Relaxed structures from a DFT study of Sr on C's site in SiC (P63mc)

They can include metastable forms and reference structures, such as a clean host or a free molecule. Learned potentials proposed many of the starting structures, and made any amorphous part.

A periodic cell (C47Si48Sr, net moment 2 μB), relaxed in DD-RSH-CAM with forces of up to 0.12 eV/Å left:
96
Lattice="0 0 10.0772 9.2335 5.3309 0 0 10.6619 0" pbc="T T T"
Si 1.511 2.663 0
Si 3.061 10.639 0
C 1.532 7.94 1.841
C 7.64 8.021 1.84
C 1.585 2.736 1.895
C 4.624 2.67 1.874
C 3.081 5.317 1.866
C 6.087 5.324 1.858
C 4.661 7.959 1.854
C 3.165 10.664 1.896
C 6.147 10.675 1.867
C 9.225 10.723 1.853
C 7.653 13.273 1.858
Sr 0.705 11.065 2.248
Si 7.58 4.378 2.431
Si 3.133 1.808 2.537
Si 4.591 4.434 2.505
Si 1.533 4.522 2.523
Si 3.126 7.054 2.501
Si 6.169 7.08 2.497
Si 4.688 9.732 2.523
Si 7.676 9.842 2.501
Si 6.135 12.423 2.506
Si 9.215 12.466 2.498
Si 9.186 8.06 2.833
Si 2.341 9.257 2.833
C 3.064 1.769 4.428
C 4.6 4.428 4.397
C 7.666 4.426 4.383
C 1.538 4.453 4.426
C 3.078 7.074 4.409
C 6.154 7.095 4.397
C 9.224 7.14 4.446
C 1.563 9.748 4.447
C 4.625 9.767 4.426
C 7.663 9.791 4.409
C 6.134 12.433 4.397
C 9.22 12.444 4.398
Si 4.614 2.664 5.037
Si 6.139 5.311 5.009
Si 9.195 5.308 5.037
Si 4.612 7.981 5.028
Si 9.217 10.664 5.029
Si 7.668 13.322 5.01
Si 1.549 2.681 5.087
Si 3.08 5.313 5.051
Si 1.534 7.949 5.063
Si 7.652 8.016 5.062
Si 3.097 10.664 5.088
Si 6.141 10.674 5.051
C 4.599 2.656 6.923
C 3.064 5.311 6.93
C 6.125 5.316 6.891
C 9.212 5.319 6.913
C 1.536 7.97 6.922
C 4.602 7.984 6.917
C 7.67 8.007 6.922
C 6.13 10.661 6.93
C 9.215 10.656 6.917
C 7.666 13.309 6.891
C 1.526 2.656 6.956
C 3.062 10.656 6.956
Si 6.141 3.546 7.538
Si 4.597 6.207 7.545
Si 7.642 6.223 7.505
Si 7.673 11.54 7.545
Si 9.21 14.169 7.505
Si 1.516 0.875 7.581
Si 3.069 3.543 7.57
Si 1.526 6.197 7.556
Si 3.068 8.869 7.559
Si 6.129 8.885 7.556
Si 9.214 8.884 7.559
Si 4.603 11.549 7.571
C 6.137 3.544 9.435
C 1.523 6.202 9.437
C 4.58 6.204 9.428
C 7.6 6.236 9.365
C 6.131 8.882 9.437
C 7.662 11.528 9.428
C 9.2 14.128 9.366
C 1.479 0.854 9.489
C 3.058 3.535 9.455
C 3.065 8.869 9.451
C 9.213 8.883 9.452
C 4.589 11.544 9.456
Si 9.058 5.231 9.895
Si 1.519 7.979 10.049
Si 7.668 7.99 10.049
Si 4.599 2.657 10.069
Si 3.055 5.318 10.066
Si 6.107 5.325 10.054
Si 4.613 7.971 10.063
Si 6.132 10.65 10.066
Si 9.209 10.673 10.063
Si 7.664 13.29 10.054

A periodic cell (C47Si48Sr, charge -1, net moment 1 μB), relaxed in DD-RSH-CAM with forces of up to 0.19 eV/Å left:
96
Lattice="0 0 10.0772 9.2335 5.3309 0 0 10.6619 0" pbc="T T T"
Si 3.083 5.352 0.005
Si 1.552 8.011 0.003
Si 6.149 10.682 0.004
Si 7.685 13.343 0.003
C 4.537 2.62 1.835
C 6.141 5.357 1.827
C 4.702 7.953 1.833
C 3.084 10.696 1.828
C 1.562 2.733 1.859
C 3.081 5.327 1.88
C 1.565 7.9 1.881
C 7.668 8.059 1.855
C 9.231 10.639 1.875
C 6.139 10.658 1.877
C 7.673 13.236 1.882
Sr 0.01 9.846 2.215
Si 9.231 7.24 2.431
Si 3.035 1.763 2.482
Si 4.584 4.388 2.511
Si 1.554 4.47 2.503
Si 0.001 7.032 2.524
Si 3.16 7.093 2.529
Si 6.197 7.091 2.48
Si 4.638 9.716 2.514
Si 7.668 9.797 2.501
Si 6.071 12.425 2.53
Si 6.834 3.972 2.839
Si 2.402 9.303 2.843
C 0.001 1.802 4.383
C 3.066 1.775 4.391
C 4.578 4.449 4.423
C 1.53 4.457 4.396
C 0.001 7.114 4.422
C 3.087 7.085 4.435
C 6.168 7.103 4.39
C 1.564 9.758 4.447
C 4.657 9.781 4.425
C 7.699 9.787 4.395
C 6.145 12.415 4.436
C 7.669 15.089 4.445
Si 0 0.033 5.031
Si 1.535 2.684 5.003
Si 4.608 2.669 5.027
Si 0 5.329 5.031
Si 4.628 7.999 5.024
Si 7.702 8.012 5.002
Si 3.06 5.326 5.056
Si 6.12 5.343 5.055
Si 1.55 7.971 5.082
Si 3.117 10.676 5.055
Si 6.173 10.658 5.056
Si 7.685 13.303 5.081
C 0 0.017 6.91
C 1.542 2.694 6.886
C 4.612 2.675 6.918
C 0 5.344 6.922
C 3.065 5.344 6.935
C 6.135 5.338 6.919
C 4.623 8.006 6.917
C 7.694 8.023 6.885
C 3.099 10.67 6.918
C 6.17 10.675 6.935
C 1.538 8.002 6.954
C 7.698 13.333 6.954
Si 1.569 0.927 7.498
Si 0.001 3.565 7.536
Si 3.078 3.572 7.547
Si 7.667 6.257 7.498
Si 6.16 8.903 7.546
Si 6.148 3.562 7.559
Si 1.536 6.224 7.574
Si 4.604 6.233 7.556
Si 0.002 8.904 7.577
Si 3.089 8.894 7.559
Si 4.632 11.563 7.555
Si 7.7 11.555 7.574
C 1.6 0.963 9.354
C 0.002 3.571 9.431
C 3.082 3.591 9.426
C 6.149 3.564 9.45
C 4.612 6.234 9.432
C 7.635 6.293 9.356
C 3.088 8.898 9.45
C 6.155 8.921 9.424
C 4.624 11.565 9.431
C 1.533 6.238 9.456
C 0.003 8.951 9.482
C 7.702 11.568 9.456
Si 0.001 0.2 9.878
Si 1.559 2.707 10.055
Si 4.589 2.669 10.063
Si 6.154 5.349 10.051
Si 4.644 8.001 10.061
Si 7.676 8.037 10.053
Si 3.079 10.684 10.052
Si 9.232 10.675 10.072

A periodic cell (C47Si48Sr, charge -2), relaxed in DD-RSH-CAM with forces of up to 0.14 eV/Å left:
96
Lattice="0 0 10.0772 9.2335 5.3309 0 0 10.6619 0" pbc="T T T"
Si -0.001 5.337 0
Si 3.085 5.346 0.015
Si 6.147 10.677 0.013
C 6.142 5.355 1.819
C 4.707 7.945 1.836
C 3.084 10.692 1.821
C 4.533 13.272 1.838
C 1.541 2.713 1.876
C 3.087 5.317 1.889
C 1.577 7.881 1.873
C 7.688 8.042 1.871
C 6.134 10.649 1.885
C 9.232 10.631 1.88
C 7.663 13.216 1.873
Sr 0.009 9.794 2.105
Si 3.018 1.759 2.483
Si 4.597 4.378 2.51
Si 1.552 4.452 2.505
Si 0.002 7.028 2.524
Si 3.163 7.089 2.532
Si 6.214 7.087 2.48
Si 9.228 7.145 2.522
Si 4.626 9.709 2.514
Si 7.672 9.781 2.501
Si 6.07 12.421 2.531
Si 6.849 3.976 2.828
Si 2.392 9.303 2.835
C 3.059 1.786 4.395
C 7.674 4.442 4.431
C 1.536 4.474 4.4
C 4.578 4.457 4.421
C 0.001 7.119 4.421
C 3.091 7.093 4.439
C 6.175 7.115 4.394
C 1.559 9.773 4.432
C 4.657 9.79 4.424
C 7.693 9.806 4.398
C 6.143 12.425 4.438
C -0.001 1.874 4.465
Si 1.532 2.712 5.028
Si 4.604 2.676 5.025
Si 0 5.336 5.033
Si 6.125 5.35 5.046
Si 9.232 5.4 4.98
Si 4.632 8.007 5.024
Si 7.703 8.043 5.027
Si 3.11 10.683 5.047
Si 3.063 5.335 5.061
Si 1.548 7.985 5.074
Si 6.171 10.669 5.06
Si 7.688 13.318 5.073
C 0 0.02 6.881
C 1.551 2.707 6.902
C 4.611 2.678 6.919
C 0 5.346 6.926
C 3.068 5.345 6.942
C 6.133 5.338 6.908
C 1.541 8.004 6.946
C 4.625 8.009 6.919
C 7.684 8.038 6.9
C 3.099 10.669 6.909
C 6.168 10.678 6.941
C 7.697 13.336 6.946
Si 1.566 0.929 7.487
Si 0.001 3.566 7.544
Si 7.669 6.261 7.482
Si 3.079 3.573 7.564
Si 6.15 3.565 7.553
Si 1.536 6.227 7.574
Si 4.608 6.235 7.556
Si 0.003 8.912 7.566
Si 3.087 8.897 7.553
Si 6.158 8.905 7.562
Si 4.628 11.566 7.556
Si 7.701 11.558 7.574
C 1.608 0.965 9.329
C 7.623 6.298 9.325
C 0.001 3.566 9.439
C 3.08 3.588 9.442
C 6.149 3.562 9.445
C 4.611 6.231 9.433
C 3.089 8.895 9.445
C 6.157 8.918 9.439
C 4.624 11.561 9.431
C 1.536 6.227 9.455
C 0.004 8.932 9.456
C 7.7 11.558 9.455
Si 9.229 5.538 9.876
Si 6.163 5.351 10.044
Si 3.07 10.685 10.045
Si 1.551 2.689 10.073
Si 4.59 2.666 10.067
Si 1.549 8.003 10.071
Si 4.644 7.998 10.065
Si 7.682 8.02 10.07
Si 7.688 13.334 10.071

A periodic cell (C47Si48Sr, charge +2, net moment 2 μB), relaxed in DD-RSH-CAM with forces of up to 0.15 eV/Å left:
96
Lattice="0 0 10.0772 9.2335 5.3309 0 0 10.6619 0" pbc="T T T"
Si -0.001 5.341 0.012
Si 3.092 5.333 0.014
Si 6.159 5.306 0.008
Si 1.555 7.981 0.018
Si 4.616 7.983 0.021
Si 3.073 10.638 0.01
Si 6.14 10.664 0.015
Si 4.617 13.314 0.021
Si 7.679 13.312 0.019
Sr 9.214 5.984 1.342
C 1.557 2.699 1.885
C 0 5.327 1.886
C 3.124 5.328 1.887
C 6.197 5.318 1.905
C 1.558 7.91 1.901
C 4.625 7.982 1.901
C 7.673 8.032 1.882
C 3.036 10.649 1.906
C 6.104 10.656 1.887
C 7.674 13.243 1.903
C 4.607 13.312 1.901
Si 4.638 4.423 2.523
Si 1.585 4.507 2.515
Si 3.105 7.075 2.526
Si 6.159 7.098 2.543
Si 4.592 9.757 2.522
Si 7.644 9.84 2.515
Si 3.07 12.428 2.543
Si 6.125 12.406 2.527
Si 9.231 12.408 2.529
Si 1.589 9.609 2.661
Si 7.631 14.937 2.667
Si 9.232 7.991 2.92
C 1.548 4.438 4.418
C 4.611 4.42 4.414
C 3.088 7.081 4.417
C 6.156 7.086 4.433
C 4.618 9.75 4.413
C 7.681 9.77 4.418
C 3.074 12.417 4.433
C 6.142 12.413 4.417
C 9.231 12.423 4.425
C 9.232 7.105 4.518
C 1.568 9.723 4.529
C 7.66 15.052 4.532
Si 3.091 5.318 5.048
Si 4.611 7.98 5.043
Si 6.139 10.649 5.048
Si 9.232 10.65 5.044
Si 4.621 13.312 5.044
Si 9.232 15.945 5.02
Si 1.584 2.677 5.085
Si 6.123 5.305 5.051
Si 1.556 7.938 5.06
Si 7.647 8.008 5.084
Si 3.107 10.636 5.051
Si 7.675 13.268 5.062
C 1.56 2.694 6.94
C -0.001 5.313 6.933
C 3.084 5.318 6.936
C 6.112 5.31 6.922
C 1.566 7.936 6.931
C 4.61 7.984 6.934
C 7.672 8.025 6.938
C 3.12 10.641 6.923
C 6.147 10.65 6.936
C 4.622 13.315 6.935
C 7.666 13.267 6.933
C -0.001 10.641 7.052
Si 7.561 6.277 7.486
Si 0 8.695 7.496
Si 1.674 11.609 7.488
Si 0 3.556 7.564
Si 3.112 3.564 7.574
Si 1.548 6.174 7.581
Si 4.599 6.217 7.579
Si 3.082 8.866 7.573
Si 6.122 8.895 7.573
Si 4.635 11.547 7.58
Si 7.686 11.504 7.582
Si 6.152 14.196 7.573
Si 0 10.611 8.99
C 1.563 0.903 9.373
C 7.671 6.234 9.368
C 0.001 8.835 9.415
C 0.001 3.559 9.453
C 3.098 3.56 9.461
C 1.547 6.208 9.467
C 4.632 6.214 9.468
C 3.078 8.874 9.464
C 6.136 8.891 9.459
C 4.603 11.545 9.47
C 7.689 11.538 9.468
C 6.158 14.203 9.464
Si 1.556 2.711 10.046
Si 7.675 8.043 10.044

A periodic cell (C47Si48Sr, charge +2), relaxed in DD-RSH-CAM with forces of up to 0.17 eV/Å left:
96
Lattice="0 0 10.0772 9.2335 5.3309 0 0 10.6619 0" pbc="T T T"
Si 3.098 5.332 0.021
Si 6.177 5.302 0.005
Si 1.553 7.975 0.007
Si 4.62 7.98 0.02
Si 6.134 10.658 0.021
Si 9.231 10.673 0.011
Si 4.613 13.313 0.022
Si 7.677 13.304 0.013
Sr 0.054 0.715 1.316
C 1.561 2.698 1.866
C 3.131 5.322 1.895
C 6.266 5.31 1.905
C 1.544 7.906 1.898
C 4.62 7.977 1.901
C 7.668 8.023 1.859
C 2.946 10.636 1.908
C 6.089 10.648 1.896
C 9.226 10.673 1.869
C 7.674 13.239 1.902
C 4.604 13.304 1.903
Si 3.051 1.773 2.54
Si 4.65 4.415 2.528
Si 1.544 4.483 2.536
Si 3.109 7.062 2.53
Si 6.179 7.101 2.535
Si 4.577 9.748 2.527
Si 7.669 9.812 2.528
Si 6.116 12.397 2.532
Si 9.224 12.388 2.524
Si 1.571 9.551 2.698
Si 7.69 14.907 2.68
Si 9.23 8.022 2.92
C 4.617 4.425 4.416
C 1.562 4.459 4.435
C 3.089 7.091 4.418
C 6.163 7.093 4.427
C 4.609 9.756 4.413
C 7.665 9.786 4.43
C 3.068 12.425 4.429
C 6.139 12.421 4.42
C 9.23 12.423 4.421
C 0.001 1.78 4.524
C 1.553 9.727 4.529
C 7.675 15.056 4.528
Si 6.129 5.314 5.046
Si 4.616 7.983 5.042
Si 3.104 10.648 5.048
Si 9.23 10.647 5.045
Si 4.617 13.316 5.045
Si 9.229 15.962 5.048
Si 1.574 2.692 5.084
Si 3.095 5.328 5.054
Si 1.549 7.93 5.066
Si 7.659 8.022 5.082
Si 6.133 10.658 5.054
Si 7.678 13.264 5.064
C 1.562 2.698 6.94
C 3.089 5.323 6.941
C 6.118 5.311 6.92
C 1.565 7.938 6.931
C 4.612 7.984 6.933
C 7.67 8.028 6.939
C 3.115 10.641 6.917
C 9.231 10.648 6.936
C 6.138 10.654 6.941
C 4.62 13.315 6.936
C 7.665 13.269 6.932
C 9.232 15.973 7.044
Si 7.564 6.281 7.485
Si 1.669 11.612 7.481
Si 9.231 14.027 7.494
Si -0.001 3.557 7.563
Si 3.112 3.568 7.574
Si 1.55 6.172 7.581
Si 4.604 6.216 7.582
Si 3.083 8.865 7.568
Si 6.122 8.898 7.573
Si 4.629 11.547 7.583
Si 7.68 11.503 7.581
Si 6.149 14.196 7.572
Si 9.232 15.938 8.99
C 1.564 0.902 9.348
C 0.001 3.559 9.449
C 7.679 6.228 9.364
C 0 8.829 9.41
C 3.104 3.563 9.458
C 1.552 6.205 9.467
C 4.642 6.211 9.475
C 3.077 8.868 9.461
C 6.134 8.889 9.457
C 4.593 11.541 9.478
C 7.681 11.534 9.467
C 6.158 14.199 9.464
Si 1.564 2.72 10.037
Si 7.672 8.043 10.042
Si 3.056 10.633 10.073
